PBEsol on HSE06 geometries run on GaN, Ni_i defect, charge +1, spin 1/2, about Cs symmetry, nucleus: Ga with 4 N at 1.94 to 1.95 Å, 3.92 Å from the atom with the most spin, mean of 2 alike (remark: the isotropic part lacks core polarization) finished: isotropic ⁶⁹Ga hyperfine coupling a = 54.8 MHz, axial ⁶⁹Ga hyperfine coupling b (A∥ = a + 2b) = 6.77 MHz